Computed values

- m-hafnia, La-Nb pair (La(Hf)–Nb(Hf)), charge +2, spin 1, about C1 symmetry, nucleus: O with 1 O at 2.09 Å and 4 Hf at 2.20 to 2.51 Å, 8.06 Å from the atom with the most spin: HSE06 a_iso(¹⁷O) -37.3 MHz, anisotropic ¹⁷O hyperfine coupling constant b (A∥ = a + 2b) -39.3 MHz, electric quadrupole interaction constant eQV_zz/h of O-17 -7.49 MHz, nuclear quadrupole coupling asymmetry η 0.04, Voronoi spin population of the atom 0.482 electrons, atomic s spin population ρs (PAW sphere) 0.012 electrons
- α-aluminum oxide in R-3c, N-Zn pair (N(O)–Zn(Al)), charge +1, spin 1/2, about C1 symmetry, nucleus: O with 4 Al at 1.85 to 2.01 Å, 2.59 Å from the atom with the most spin: DD-PBE0 on HSE06 geometries (remark: this charge is never the stable one) a_iso(¹⁷O) -16.1 MHz, anisotropic ¹⁷O hyperfine coupling constant b (A∥ = a + 2b) -7.34 MHz, electric quadrupole interaction constant eQV_zz/h of O-17 2.22 MHz, Voronoi spin population of the atom 0.040 electrons
- cubic yttria in Ia-3, F-N pair (F(O)–N(O)), charge +1, spin 1/2, about C1 symmetry, nucleus: O with 4 Y at 2.26 to 2.35 Å, 3.02 Å from the atom with the most spin: DD-PBE0 on HSE06 geometries a_iso(¹⁷O) -9.84 MHz, anisotropic ¹⁷O hyperfine coupling constant b (A∥ = a + 2b) -5.15 MHz, electric quadrupole interaction constant eQV_zz/h of O-17 0.68 MHz, Voronoi spin population of the atom 0.030 electrons
- monoclinic zirconium dioxide, Sc-H pair (Sc(Zr)–H(i)), charge -1, spin 1/2, about C1 symmetry, nucleus: O with 1 H at 0.98 Å, 1 Sc at 2.14 Å and 2 Zr at 2.22 to 2.24 Å, 2.22 Å from the atom with the most spin: DD-PBE0 on HSE06 geometries (remark: this charge is never the stable one) a_iso(¹⁷O) -2.57 MHz, anisotropic ¹⁷O hyperfine coupling constant b (A∥ = a + 2b) -3.66 MHz, electric quadrupole interaction constant eQV_zz/h of O-17 -6.18 MHz, Voronoi spin population of the atom 0.027 electrons